Simulation summary

We ran transition-state theory on HSE06-D3(BJ)//r2SCAN+rVV10 on the reaction O-H* + SiH3(NSi2H6) → O-SiH2(NSi2H6)* + H2 (first ligand exchange) on α-cristobalite SiO2(101) with 4.9 single silanols per nm² (1.63 nm² cell) (remark: r2SCAN+rVV10 missed its lab check on barriers) and found that its log_10 k(300 °C) for barrier crossing by the adsorbed reactant (k in s⁻¹) is -0.9 and its log_10 k(400 °C) for barrier crossing by the adsorbed reactant (k in s⁻¹) is 0.8.
We ran transition-state theory on HSE06-D3(BJ)//r2SCAN+rVV10 on the reaction Si3H8(g) → Si2H5* + SiH3* (dissociative adsorption) at two neighbouring atoms of a step's edge (bare Si and bare Si) on Si(001)-(2×1) with SB steps lacking rebonded edge atoms and H passivation away from the reaction site (in-plane supercell area 4.73 nm²) (remark: r2SCAN+rVV10 missed its lab check on barriers; a spin crossing wasn't calculated) and found that its base-10 logarithm of the rate constant (s⁻¹) at 800 °C, with the adsorbed state as the initial state is 9.0 and its base-10 logarithm of the rate constant (s⁻¹) at 1000 °C, with the adsorbed state as the initial state is 9.5.
We ran transition-state theory on r2SCAN+rVV10 on the reaction SiHCl(g) → SiHCl* (addition to dangling bonds; the Si atom bridges the two sites) at the two atoms of one dimer (bare Ge and bare Ge) on otherwise H-covered Si(001)-2×1 (2.36 nm² cell) (remark: this method missed its lab check on barriers; a barrierless path may exist) and found that its base-10 logarithm of the rate constant (s⁻¹) at 400 °C, with the adsorbed state as the initial state is 11.4, its base-10 logarithm of the rate constant (s⁻¹) at 600 °C, with the adsorbed state as the initial state is 11.7, its base-10 logarithm of the rate constant (s⁻¹) at 800 °C, with the adsorbed state as the initial state is 11.9 and its base-10 logarithm of the rate constant (s⁻¹) at 1000 °C, with the adsorbed state as the initial state is 12.0.